PBEsol+SOC run on tetragonal FeRh2Ge [I4/mmm, #139] finished: density of states within about 0.2 eV of the Fermi level = 0.804 states/eV per atom, largest spin moment on one atom = 2.953 μB, largest orbital moment on one atom, in size = 0.082 μB
DFT-PBEsol run on L12 Pt3In(111) slab, 9.2 Å film finished: density of states within about 0.2 eV of the Fermi level = 0.926 states/eV per atom
DFT-PBEsol run on rhombohedral Fe3Ni5 [R3m, #160] finished: density of states within about 0.2 eV of the Fermi level = 1.242 states/eV per atom, spin polarisation near the Fermi level = -50.63 %, largest spin moment on one atom = 2.458 μB
r2SCAN+SOC run on BaSr2Mg2In2 [R-3m], (11-20) surface, 7.8 Å film finished: density of states within about 0.2 eV of the Fermi level = 1.038 states/eV per atom
DFT (LDA) run on Hf3Zr6N [Cmc21], (110) surface, 8.3 Å film finished: density of states within about 0.2 eV of the Fermi level = 1.179 states/eV per atom
DFT (LDA) run on IrAuSn4, (101) surface slab, about 11 Å thick ({111} on the underlying cubic axes), with In for the outermost Sn finished: density of states within about 0.2 eV of the Fermi level = 0.505 states/eV per atom
DFT (LDA) run on tetragonal CuAl2Se4 [I-42m, #121] finished: density of states within about 0.2 eV of the Fermi level = 0.568 states/eV per atom
DFT-PBEsol run on tetragonal Pd7In(100) slab [I4/mmm, #139], 3.9 Å film finished: density of states within about 0.2 eV of the Fermi level = 1.587 states/eV per atom
hybrid DFT (HSE06) run on cubic ZrAu2Al(110) slab [Fm-3m, #225], 7.0 Å film finished: density of states within about 0.2 eV of the Fermi level = 0.610 states/eV per atom
DFT (r2SCAN) run on orthorhombic La3Al2Sn2(010) slab [Immm, #71], 11.4 Å film finished: density of states within about 0.2 eV of the Fermi level = 0.812 states/eV per atom
DFT (r2SCAN) run on rhombohedral YAgAl4Ge2(11-20) slab [R-3m, #166], 4.2 Å film finished: density of states within about 0.2 eV of the Fermi level = 0.498 states/eV per atom
DFT (r2SCAN) run on Mg2PdSn2 [I41/amd], (101) surface, 9.1 Å film finished: density of states within about 0.2 eV of the Fermi level = 0.194 states/eV per atom
DFT (r2SCAN) run on cubic TiPdZn2(110) slab [F-43m, #216], 4.3 Å film (remark: doubtful) finished: density of states within about 0.2 eV of the Fermi level = 0.838 states/eV per atom
DFT (LDA) run on tetragonal CaScTiPt2(100) slab [I-4m2, #119], 10.9 Å film finished: density of states within about 0.2 eV of the Fermi level = 1.095 states/eV per atom
DFT-PBEsol run on orthorhombic TiSi(010) slab [Cmcm, #63], 18.6 Å film finished: density of states within about 0.2 eV of the Fermi level = 0.688 states/eV per atom
DFT (r2SCAN) run on Hf2TiSe2Te4 [C2/m] finished: density of states within about 0.2 eV of the Fermi level = 0.217 states/eV per atom
DFT (r2SCAN) run on monoclinic Au2Pd3Sn2 [C2/m, #12] finished: density of states within about 0.2 eV of the Fermi level = 0.300 states/eV per atom
HSEsol run on orthorhombic SrMg5In2(010) slab [Immm, #71], 8.7 Å film (remark: doubtful) finished: density of states within about 0.2 eV of the Fermi level = 0.421 states/eV per atom
DFT-PBEsol run on Zr3Se4, (001) film, about 12 Å thick finished: density of states within about 0.2 eV of the Fermi level = 0.400 states/eV per atom
DFT (r2SCAN) run on monoclinic Ta8Nb3(110) slab [C2/m, #12], 8.9 Å film finished: density of states within about 0.2 eV of the Fermi level = 1.118 states/eV per atom
DFT (r2SCAN) run on tetragonal Sc3HfCu2(110) slab [P4/mmm, #123], 9.0 Å film finished: density of states within about 0.2 eV of the Fermi level = 1.026 states/eV per atom
DFT-PBEsol run on tetragonal Sc2PtSn [P4/mmm, #123] finished: density of states within about 0.2 eV of the Fermi level = 0.653 states/eV per atom, mean Fermi velocity = 3.939 10⁵ m/s
DFT (r2SCAN) run on tetragonal Ni2AuIn(100) slab [I-4m2, #119], 3.8 Å film finished: density of states within about 0.2 eV of the Fermi level = 1.034 states/eV per atom, spin polarisation near the Fermi level = -76.08 %, largest spin moment on one atom = 0.640 μB
HISS run on orthorhombic Sr5CaZn6(010) slab [Cmmm, #65], 8.0 Å film finished: density of states within about 0.2 eV of the Fermi level = 0.743 states/eV per atom
DFT-PBEsol run on Rh3Ni4, (001) surface slab, about 12 Å thick ({100} on the underlying cubic axes), with Ru for the outermost Rh (remark: doubtful) finished: density of states within about 0.2 eV of the Fermi level = 1.673 states/eV per atom, largest spin moment on one atom = 0.672 μB
rVV10 run on monoclinic MgBi2(100) slab [C2/m, #12], 10.2 Å film finished: density of states within about 0.2 eV of the Fermi level = 0.541 states/eV per atom
r2SCAN+rVV10 run on monoclinic Y3Te2S2(001) slab [C2/m, #12], 14.4 Å film finished: density of states within about 0.2 eV of the Fermi level = 0.259 states/eV per atom
DFT-PBEsol run on PrCd2, (10-10) surface slab, about 9 Å thick finished: density of states within about 0.2 eV of the Fermi level = 2.870 states/eV per atom, spin polarisation near the Fermi level = 67.20 %, largest spin moment on one atom = 2.425 μB
r2SCAN+SOC run on rhombohedral Y4Ir2Pd [R-3m, #166] finished: density of states within about 0.2 eV of the Fermi level = 0.497 states/eV per atom
hybrid DFT (HSE06) run on tetragonal Ag3Cu(100) slab [P4/nmm, #129], 4.3 Å film finished: density of states within about 0.2 eV of the Fermi level = 0.254 states/eV per atom
DFT-PBEsol run on tetragonal Mg4SnSb(101) slab [P4/mmm, #123], 3.9 Å film finished: density of states within about 0.2 eV of the Fermi level = 0.450 states/eV per atom
HSE06+D3(BJ) run on monoclinic HfZr2STe5 [Cm, #8] finished: density of states within about 0.2 eV of the Fermi level = 0.112 states/eV per atom